Simulation summary

We ran a mean-field microkinetic model on optB88-vdW//rev-vdW-DF2 (worse than guessing on published processes) on W deposition on an W(110) substrate by thermal ALD with sequential exposures to WCl6 and then HCOOH (doses: 10 Pa for 2 s then 100 Pa for 10 s, with 5 s purges) (remark: this model missed its lab check; saturation is unsure, as dense layers rebuild the surface; no growth of W, with solid WCl3 favoured; that may be false, as this functional puts deposition too far uphill) and found that its net areal density of W atoms added per cycle at 200 °C is 0.00 atoms/nm² and its net areal density of W atoms added per cycle at 300 °C is 0.00 atoms/nm².